crystal, symmetry, system, functional, remark, substitution energy [eV]
B4N3P, "Cm, no. 8", "carbon atom occupying a nitrogen lattice site (site 2 of 3), sublattice concentration 1/15", PBE, doubtful: it includes the strain energy of another functional's geometry, 1.91
In3Sn, Cmmm, "Cd substituting for In (next to 10 In and 2 Sn), 1 in 24", PBE, doubtful, 0.00
Ba2CuHgS4, "P4/mmm, no. 123", "phosphorus atom occupying a sulfur lattice site (5-fold site), sublattice concentration 1/16", revPBE, doubtful: it includes the strain energy of another functional's geometry, 2.10
ordered Hf0.5Zr0.5C, "R-3m, no. 166", "chlorine atom occupying a carbon lattice site, sublattice concentration 1/32", PBEsol, doubtful, 0.34
1T-tin(IV) sulfide, -, "antimony atom occupying a tin lattice site, sublattice concentration 1/9", MACE-MPA-0+D3(BJ) (machine-learned potential), -, 0.94
sudovikovite (platinum diselenide), -, "niobium atom occupying a platinum lattice site, sublattice concentration 1/9", PET-OMat-S (machine-learned potential), doubtful: it includes the strain energy of another functional's geometry, -0.10
ordered Ga0.6Al0.4As, "Cm, no. 8", "bismuth atom occupying an arsenic lattice site (site 4 of 5), sublattice concentration 1/15", LDA, doubtful: it includes the strain energy of another functional's geometry, 1.16
Hf5Zr, "P-6m2, no. 187", "tungsten atom occupying a hafnium lattice site (site 2 of 3), sublattice concentration 1/20", PBE, doubtful: it includes the strain energy of another functional's geometry, 1.27